First-principles data

Within PBEsol, Ba3Se7Th (Imm2) is found to have a calculated smallest direct gap of 0.79 eV.
B3Ba6BiS12 (P2_1/c) (on the r2SCAN+rVV10 structure) was studied in PBEsol-1/2, where its calculated smallest direct gap equals 3.49 eV.